Calculated properties

Q: What does Meep, on r2SCAN give for Gd3ScO (Pm-3m)?
A: The wire-grid extinction ratio at 365 nm is 19.0 dB and the wire-grid transmittance at 365 nm is 63 %.